Simulation summary

wurtzite ZnS with Mg on 33.3% of the cation sites, stress-free, one quasi-random Zn32Mg16S48 cell, single domain; HSE06 (remark: not checked against measurements); stiffness matrix element C11 109 GPa; stiffness matrix element C12 54 GPa; stiffness matrix element C13 44 GPa; stiffness matrix element C33 121 GPa; stiffness matrix element C44 25 GPa
hydrogen loss from adsorbed CH₃N(CH₃)CH₂C(CH₂)O (CH₃N(CH₃)CH₂C(CH₂)O* → CH₃N(CH₃)CHC(CH₂)O* + H*) on the Ni/Si-terminated NiSi(010) slab with bulk axes b < a < c; rev-vdW-DF2 (remark: not checked against measurements); energy of reaction with all species adsorbed separately -0.56 eV
indium gallium zinc oxide [P2/m, no. 10], antimony at the gallium position (Sb_Ga), Ga and Zn ordered in rows, charge 0, atom: O with 1 Sb at 2.02 Å, 2 Zn at 2.02 Å and 1 Ga at 2.30 Å, 2.0 Å from the defect; HSE06 ΔSCF on r2SCAN geometries (remark: such values missed their lab check); O 1s core-level shift relative to the same site in the perfect crystal 0.05 eV; O 1s BE shift referenced to the mean over O sites in the pristine host 0.11 eV
clean (111) surface of iridium, band of the C-H stretch of CH3 bonded to O (the 3rd highest in wavenumber of 3 such; one mode per cell) at the reacting site before the step OMe* + H* → MeOH (earlier: MeOH dissociates at a bond to H), 1.0 nm² cell; rev-vdW-DF2 (remark: such values missed their lab check in r2SCAN+rVV10); harmonic vibrational wavenumber ν̃ 2732 cm^-1
iodine adatom on the Ru(0001) surface precovered with 1.3 ethylbenzene per nm², 1.59 nm² cell, PhEt: ethylbenzene; RPBE//rev-vdW-DF2 (remark: the same calculation in rev-vdW-DF2 missed its lab check on clean surfaces); adsorption energy E_ads (negative = bound) -2.80 eV
H interstitial close to the Si(001)/Al₂O₃ interface, 0.2 Å into the amorphous Al2O3 from interface 1, the upper (001) face of Si against Al2O3, bonded to 1 O at charge +1, bonded to 1 Si at charge -1; TASK (remark: one site in one model; shallow levels aren't counted; includes a wider rearrangement of the stack; its depth differs with its charge); q(EF = E_VBM), Si 1 e; equilibrium defect charge for the Fermi level at EC of Si -1 e
monoclinic zirconium(IV) oxide, tin at the zirconium position (Sn_Zr), net spin 0 μB at charge 0 and 1 μB at charge -1; HSE06 (remark: one charge is never the lowest (negative U); the host also self-traps holes; such values missed their lab check); PL FWHM (0 K, hole capture, initial charge -1) 0.62 eV
alpha-quartz silicon(IV) oxide, complex of aluminum at the silicon position and zirconium at the silicon position (Al_Si–Zr_Si), net spin 1 μB at charge 0 and 0 μB at charge -1; DD-r2SCAN (remark: the pair isn't bound at some charges; such values missed their lab check); full width at half maximum of the emission band at 0 K for electron capture at charge 0 0.68 eV; PL FWHM (0 K, hole capture, initial charge -1) 0.64 eV
a-In–Ga–Zn–O with cation ratio In:Ga:Zn = 3:2:1, O atom (neighbours Zn at 1.93 Å (which has 4 O), Zn at 1.96 Å (5 O), Zn at 1.97 Å (4 O), In at 2.08 Å (5 O)), defect-free, quenched sample 3, 1 eV broadening, energy scale calibrated to ZnO's measured peak; r2SCAN with a full core hole (remark: not checked against measurements; a learned potential made the glass); X-ray absorption cross-section σ at O K-edge peak 1 of 3 1.05 Mb; absolute height of the 2nd of 3 peaks in the oxygen K-edge absorption spectrum 0.76 Mb; peak absorption cross section σ_peak at the oxygen K edge (3rd peak out of 3) 0.36 Mb
cubic diamond (carbon), complex of a substitutional aluminum dopant and a substitutional oxygen dopant (Al_C–O_C), charge -2, spin 1/2, about C1 symmetry, nucleus: C with 3 C at 1.48 to 1.49 Å, with the most spin; r2SCAN on HSE06 geometries; integrated spin magnetization in the atom's Voronoi volume 0.598 electrons
aluminium nitride [P6₃mc, no. 186], substitutional Cr on the Al site at a pure-edge threading dislocation (b = a), Burgers vector 1/3⟨11-20⟩, line along [0001], glide plane (1-100), core structure: 4 ring, one defect per 10.0 Å of line; r²SCAN (remark: not checked against measurements); (+1/0) transition level above the bulk valence band maximum for the defect at the dislocation core 0.98 eV; (0/-1) transition level above the bulk valence band maximum for the defect at the dislocation core 2.74 eV; charge transition level ε(+2/+1) in the bulk, relative to the VBM 0.00 eV; charge transition level ε(+1/0) in the bulk, relative to the VBM 2.23 eV; charge transition level ε(0/-1) in the bulk, relative to the VBM 3.27 eV; charge transition level ε(-1/-2) in the bulk, relative to the VBM 4.48 eV
clean GaP(001)-2×4 with mixed dimers, reaction H2S(g) → SH* + H* (dissociative adsorption; SH goes to the Ga atom and H to the P atom) at the two atoms of one dimer (bare Ga and bare P), 2.36 nm² cell; r2SCAN+rVV10; TS bond length of the new S-Ga bond 2.46 Å; TS bond length of the new H-P bond 1.76 Å; saddle-point distance R(S···H) of the bond broken in the reaction 1.64 Å; lower bound on the magnitude of the TS imaginary frequency 753 cm^-1